Computed values

CuBC<sub>4</sub>N<sub>4</sub> [P-43m] by DFT-LDA (remark: doubtful: it includes the strain energy of another functional's geometry) → formation energy 0.23 eV atom⁻¹
Ge<sub>2</sub>SnS<sub>3</sub> [P-3m1] by PET-MAD-S 1.6 (machine-learned potential) → formation energy -0.24 eV atom⁻¹
Al<sub>3</sub>Ga<sub>3</sub>N<sub>4</sub>Sb<sub>2</sub> [P3m1] by MACE-MPA-0 (machine-learned potential) → formation energy -0.59 eV atom⁻¹
calcium hafnium telluride (Ca<sub>3</sub>Hf<sub>2</sub>Te<sub>7</sub>) [I4/mmm] by DFT (PBEsol) → formation energy -0.87 eV atom⁻¹